Calculated properties

crystal & case & functional & remark & result \\
\hline
W in place of Ti at the interface of TiN(001) on Si(001) & 1.35×10¹⁴ per cm² & HSE06 & the contact is strongly strained; this method puts another site lower; an idealized interface; the same calculation in r2SCAN failed its lab check & segregation energy from bulk TiN -0.86 eV \\
Si in place of Al or Ga at the interface of Al0.25Ga0.75As on GaAs(001) & 0.78×10¹⁴ per cm² & r2SCAN & - & segregation energy from bulk GaAs 0.02 eV; segregation energy from bulk Al$_{0.25}$Ga$_{0.75}$As -0.01 eV \\
interstitial fluorine atom at the interface of In$_{0.25}$Ga$_{0.75}$N grown on (0001)-oriented GaN & 2.85·10¹⁴ at./cm² & r2SCAN & - & segregation energy from bulk GaN -0.65 eV; segregation energy from bulk In$_{0.25}$Ga$_{0.75}$N 0.03 eV; solute energy within In$_{0.25}$Ga$_{0.75}$N referenced to that within GaN -0.69 eV \\
substitutional P on Ge or Si sites at the Ge/Si(110) interface & 0.8·10¹⁴ at./cm² & r2SCAN & - & segregation energy relative to bulk silicon 0.02 eV; segregation energy relative to bulk germanium -0.02 eV \\
F as an interstitial at the interface of SiO2 on Si(001), abrupt model & 1.69×10¹⁴ per cm² & r2SCAN & another sort of site lies lower; an idealized interface; this method failed its lab check & segregation energy relative to bulk silicon -1.51 eV \\
interfacial Zn_Ge or Zn_Si defect in the Si$_{0.5}$Ge$_{0.5}$/Si(110) heterostructure & 1.19·10¹⁴ at./cm² & HSE06 & the alloy is an ordered stand-in & segregation energy relative to bulk silicon -0.53 eV; segregation energy from bulk Si$_{0.5}$Ge$_{0.5}$ 0.05 eV; partitioning energy (bulk Si$_{0.5}$Ge$_{0.5}$ minus bulk Si) -0.57 eV \\
In substituting for Si at the NiSi(100)/Si(111) interface & 1.3·10¹⁴ at./cm² & r2SCAN & the contact is strongly strained; the reference site may not be converged; an idealized interface; this method failed its lab check & segregation energy relative to bulk silicon -1.17 eV; segregation energy from bulk NiSi -0.80 eV; partitioning energy (bulk NiSi minus bulk Si) -0.37 eV \\
Al in place of Si at the interface of MoSi2(001) on Si(110) & 1.59×10¹⁴ per cm² & HSE06 & the contact is strongly strained; the reference site may not be converged; an idealized interface; the same calculation in r2SCAN failed its lab check & segregation energy relative to bulk silicon -1.67 eV; segregation energy from bulk MoSi$_{2}$ -0.63 eV; partitioning energy (bulk MoSi$_{2}$ minus bulk Si) -1.04 eV \\
Se substituting for Ge at the NiGe(101)/Ge(111) interface & 1.79·10¹⁴ at./cm² & r2SCAN & the reference site may not be converged; an idealized interface; this method failed its lab check & segregation energy relative to bulk germanium -2.64 eV; segregation energy from bulk NiGe -1.46 eV; partitioning energy (bulk NiGe minus bulk Ge) -1.18 eV \\
In in place of Ge at the interface of NiGe(101) on Ge(111) & 0.9×10¹⁴ per cm² & r2SCAN & an idealized interface; this method failed its lab check & segregation energy relative to bulk germanium -1.08 eV; segregation energy from bulk NiGe -0.72 eV \\
Zn-for-Al or Zn-for-Ga substitution at the heterointerface of Al$_{0.25}$Ga$_{0.75}$N on (0001)-oriented GaN & 2.85·10¹⁴ at./cm² & r2SCAN & - & segregation energy from bulk GaN 0.00 eV; segregation energy from bulk Al$_{0.25}$Ga$_{0.75}$N -0.07 eV; solute energy within Al$_{0.25}$Ga$_{0.75}$N referenced to that within GaN 0.07 eV \\
S replacing As at the interface between Al$_{0.5}$Ga$_{0.5}$As and the GaAs(001) substrate & 1.56·10¹⁴ at./cm² & r2SCAN & - & segregation energy from bulk GaAs -0.17 eV; segregation energy from bulk Al$_{0.5}$Ga$_{0.5}$As 0.01 eV; solute energy within Al$_{0.5}$Ga$_{0.5}$As referenced to that within GaAs -0.18 eV \\